transition-state theory on r2SCAN+rVV10 gives Mo(CO)6 adsorbed on a full inhibitor layer of methanesulfonic acid (bound by MeSO3H → CH3SO3* + ½ H2; 5.6 per nm²), less one molecule per cell, on clean (100) surface of TiN (1.78 nm² periodic slab model) (remark: not checked against measurements; with estimated vibrations) a Arrhenius activation energy of molecular desorption (250 °C) of 0.74 eV, a log10 of the prefactor of molecular desorption in s⁻¹ (250 °C) of 16.4, a log10 of the rate constant of molecular desorption in s⁻¹ (150 °C) of 7.6, a log10 of the rate constant of molecular desorption in s⁻¹ (250 °C) of 9.3 and a log10 of the rate constant of molecular desorption in s⁻¹ (350 °C) of 10.4. transition-state theory on ωB97M-V//r2SCAN+rVV10 predicts that the reaction O-H* + Ru(tmm)(CO)3 → O-Ru(CO)3(tmm·H)* (Ru(tmm)(CO)3 = tricarbonyl(trimethylenemethane)ruthenium) at a full inhibitor layer of (dimethylamino)dimethyl(octyl)silane (bound by SiMe2(nOct)(NMe2) + H* → SiC10H23* + C2H7N; 2.8 per nm²) on amorphous SiO2 with 4.1 OH per nm² (1.45 nm² cell, gas at 10 Pa) (remark: not checked against measurements; from a constrained structure, not a true saddle; one patch of a glass that a learned potential made; the slab has a lower form; with estimated vibrations) has a Arrhenius activation energy of the reaction from the adsorbed state (250 °C) of 3.82 eV, a log10 of the rate constant of the reaction from the adsorbed state in s⁻¹ (250 °C) of -24.9 and a log10 of the reaction probability per collision (250 °C) of -35.2. ωB97M-V//r2SCAN+rVV10 predicts that the reaction O-H* + HfCp(OMe)3 → O-Hf(C5H5)(OMe)2* + MeOH (HfCp(OMe)3 = (cyclopentadienyl)trimethoxohafnium) at a full inhibitor layer of aniline (bound by aniline + OH* → C6H6N* + H2O; 4.2 per nm²), less one molecule per cell, on a-HfO2 (6.7 OH/nm²) (1.19 nm² periodic slab model) (remark: not checked against measurements; one patch of a glass that a learned potential made; the top may be a constrained point on the way into the layer) has a transition-state energy (relative to the separated reactants) of -0.51 eV and a shift of the transition-state energy by the inhibitor (inhibited less uninhibited surface, each at its best site) of 1.54 eV. transition-state theory on r2SCAN+rVV10 gives the reaction C4H9S* → C4H9* + S* at a full inhibitor layer of butanethiol (bound by BuSH → C4H9S* + H*; 3.6 per nm²) on bare Si-Co-Si-terminated CoSi2(111) surface (1.10 nm² periodic slab model) (remark: this method missed its lab check on layers' densities and losses; the loss may only thin the layer; the products may lie far above their lowest places; with estimated vibrations) a log10 of the net rate per site in s⁻¹, ignoring competing reactions (150 °C) of -5.0, a log10 of the net rate per site in s⁻¹, ignoring competing reactions (250 °C) of -1.4, a log10 of the net rate per site in s⁻¹, ignoring competing reactions (350 °C) of 1.0 and a log10 of the net rate per site in s⁻¹, ignoring competing reactions (450 °C) of 2.7. transition-state theory on optB88-vdW//r2SCAN+rVV10 gives the reaction [C4H9S]* + ZrCp(NMe2)3 → NMe2* + [C4H9S]Zr(C5H5)(NMe2)2 (ZrCp(NMe2)3 = (cyclopentadienyl)tris(dimethylamido)zirconium) at a full inhibitor layer of butanethiol (bound by BuSH → C4H9S* + ½ H2; 6.1 per nm²), less one molecule per cell, on clean tungsten (110) surface (1.48 nm² slab cell, gas phase at 10 Pa) (remark: not checked against measurements; from a constrained structure, not a true saddle; the final products' energy is unknown; the reference layer relaxed to a lower form; with estimated vibrations) a log10 of the net rate per site in s⁻¹, ignoring competing reactions (150 °C) of -77.1, a log10 of the net rate per site in s⁻¹, ignoring competing reactions (250 °C) of -63.8 and a log10 of the net rate per site in s⁻¹, ignoring competing reactions (350 °C) of -54.7. rev-vdW-DF2//r2SCAN+rVV10 predicts that the reaction Ru(acac)3 → Ru(acac)2* + acac* (Ru(acac)3 = tris(acetylacetonato)ruthenium) on clean ruthenium (0001) surface (1.57 nm² periodic slab model) (remark: r2SCAN+rVV10 missed its lab check on barriers; a higher saddle may lie on the way) has a transition-state energy (relative to the separated reactants) of -3.12 eV. RPBE//r2SCAN+rVV10 gives the reaction Ru(C6H6)(chd) → Ru(chd)* + C6H6* (Ru(C6H6)(chd) = (benzene)(1,3-cyclohexadiene)ruthenium) on clean copper (111) surface (0.88 nm² periodic slab model) (remark: not checked against measurements) a reaction energy (from the separated reactants to the adsorbed products) of 1.78 eV.